Task: estimate the rev-vdW-DF2//r2SCAN+rVV10 result for the reaction HF(g) → F(surface) + 1/2 H2(g) on initially bare Ir(111), after adsorbing 11.8 F per nm² (0.76 nm² cell) (remark: r2SCAN+rVV10 missed its lab check).
Answer: avg. reaction energy, zero to current coverage 0.31 eV